Simulation summary

splitting of the adsorbed aluminum acetylacetonate complex Al(acac)I2 into surface-bound Al(acac)I and I species on Al3Sc(111) terminated by a mixed Al–Sc plane, acac: acetylacetonate by harmonic transition-state theory on RPBE//rev-vdW-DF2 → log10(k1/s⁻¹), forward step, T = 200 °C 11.0, log10(k1/s⁻¹), forward step, T = 300 °C 11.3, log10(k1/s⁻¹), forward step, T = 400 °C 11.5, log10 of the reverse rate constant in s⁻¹ at 300 °C, per site at unit coverages 9.9, log10 of the reactive sticking probability at 300 °C -7.8
reaction Ru(cymene)* + O* → Ru* + cyclo[C(CH(CH3)2)CHCHC(CH3)(O)CHCH]* on Ru(10-15), cymene: p-cymene by harmonic transition-state theory on rev-vdW-DF2 (remark: this method missed its lab check on barriers; only an estimate, as no saddle converged) → log10 of the forward rate constant in site⁻¹ s⁻¹ at 200 °C and unit coverages -19.2, log10 of the forward rate constant in site⁻¹ s⁻¹ at 300 °C and unit coverages -13.7, log10 of the forward rate constant in site⁻¹ s⁻¹ at 400 °C and unit coverages -9.8, log10 of the reverse rate constant in s⁻¹ at 300 °C, per site at unit coverages 0.2
Al(CH3)2Cl(a) → Al(CH3)Cl(a) + CH3(a), θ-CuAl2(001), Al termination by harmonic transition-state theory on optB88-vdW//rev-vdW-DF2 (remark: the same calculation in rev-vdW-DF2 missed its lab check on barriers) → log10(k1/s⁻¹), forward step, T = 200 °C 7.6, log10(k1/s⁻¹), forward step, T = 300 °C 8.4, log10(k1/s⁻¹), forward step, T = 400 °C 8.9, log10 of the reverse rate constant in s⁻¹ at 300 °C, per site at unit coverages 6.9, log10 of the reactive sticking probability at 300 °C 0.0
surface reaction CH2CHCH_ads → CHCHCH_ads + H_ads on IrAl(110), Al/Ir termination by harmonic transition-state theory on optB88-vdW//rev-vdW-DF2 (remark: the same calculation in rev-vdW-DF2 missed its lab check on barriers) → log10(k1/s⁻¹), forward step, T = 200 °C 9.7, log10(k1/s⁻¹), forward step, T = 300 °C 10.3, log10(k1/s⁻¹), forward step, T = 400 °C 10.8, log10 of the reverse rate constant in s⁻¹ at 300 °C, per site at unit coverages 5.3
loss of one H atom from adsorbed CH3CHCHCH2 to the Ir(111) surface, leaving CH2CHCHCH2* and H* by harmonic transition-state theory on optB88-vdW//rev-vdW-DF2 (remark: the same calculation in rev-vdW-DF2 missed its lab check on barriers) → log10(k1/s⁻¹), forward step, T = 200 °C 6.6, log10(k1/s⁻¹), forward step, T = 300 °C 7.6, log10(k1/s⁻¹), forward step, T = 400 °C 8.3, log10 of the reverse rate constant in s⁻¹ at 300 °C, per site at unit coverages 6.0
reaction Ti(CH3)Cl3* + Si* → Ti(CH3)Cl2* + SiCl* on Si-terminated C49-TiSi2(021) (axes a < c < b) by harmonic transition-state theory on r2SCAN+rVV10//rev-vdW-DF2 (remark: the same calculation in rev-vdW-DF2 missed its lab check on barriers) → log10 of the forward rate constant in site⁻¹ s⁻¹ at 200 °C and unit coverages 7.1, log10 of the forward rate constant in site⁻¹ s⁻¹ at 300 °C and unit coverages 7.9, log10 of the forward rate constant in site⁻¹ s⁻¹ at 400 °C and unit coverages 8.5
the reaction NH3* → NH2* + H* on Al/Rh-terminated RhAl(110) by harmonic transition-state theory on RPBE//rev-vdW-DF2 → log10(k1/s⁻¹), forward step, T = 200 °C 1.9, log10(k1/s⁻¹), forward step, T = 300 °C 3.8, log10(k1/s⁻¹), forward step, T = 400 °C 5.1, log10 of the reverse rate constant in s⁻¹ at 300 °C, per site at unit coverages 4.1, log10 of the reactive sticking probability at 300 °C -8.4
the reaction Pt(MeCp)* → Pt* + (MeCp)* on Si-terminated PtSi(011) (axes b < a < c) by harmonic transition-state theory on optB88-vdW//rev-vdW-DF2 (remark: the same calculation in rev-vdW-DF2 missed its lab check on barriers; the saddle is mainly another motion than the bond's breaking) → log10(k1/s⁻¹), forward step, T = 200 °C 6.8, log10(k1/s⁻¹), forward step, T = 300 °C 7.8, log10(k1/s⁻¹), forward step, T = 400 °C 8.6, log10 of the reverse rate constant in s⁻¹ at 300 °C, per site at unit coverages 11.3
the reaction Si2H6* → 2 SiH3* on Mo/Si-terminated tetragonal MoSi2(110) by harmonic transition-state theory on optB88-vdW//rev-vdW-DF2 (remark: the same calculation in rev-vdW-DF2 missed its lab check on barriers; an adsorbate has partly split; it probably has a faster way to split) → log10(k1/s⁻¹), forward step, T = 200 °C 8.7, log10(k1/s⁻¹), forward step, T = 300 °C 9.4, log10(k1/s⁻¹), forward step, T = 400 °C 9.9
loss of one Cl atom from adsorbed BHCl to the W(110) surface, leaving BH* and Cl* by harmonic transition-state theory on r2SCAN+rVV10//rev-vdW-DF2 (remark: the same calculation in rev-vdW-DF2 missed its lab check on barriers) → log10(k1/s⁻¹), forward step, T = 200 °C 8.2, log10(k1/s⁻¹), forward step, T = 300 °C 8.9, log10(k1/s⁻¹), forward step, T = 400 °C 9.4, log10 of the reverse rate constant in s⁻¹ at 300 °C, per site at unit coverages 1.6
the reaction CCHCHCHCCH2CH2CO* → CCHCHCHCCHCH2CO* + H* on Rh(111) by harmonic transition-state theory on r2SCAN+rVV10//rev-vdW-DF2 (remark: the same calculation in rev-vdW-DF2 missed its lab check on barriers; the slab's lower magnetic state isn't used) → log10(k1/s⁻¹), forward step, T = 200 °C 7.9, log10(k1/s⁻¹), forward step, T = 300 °C 8.9, log10(k1/s⁻¹), forward step, T = 400 °C 9.5, log10 of the reverse rate constant in s⁻¹ at 300 °C, per site at unit coverages 5.9
surface reaction Al(N(CH3)2)(C2H5)(ads) → Al(C2H5)(ads) + N(CH3)2(ads) on the Al termination of Al3Ti(110) by harmonic transition-state theory on RPBE//rev-vdW-DF2 → log10(k1/s⁻¹), forward step, T = 200 °C 6.5, log10(k1/s⁻¹), forward step, T = 300 °C 7.7, log10(k1/s⁻¹), forward step, T = 400 °C 8.6, log10 of the reverse rate constant in s⁻¹ at 300 °C, per site at unit coverages 7.9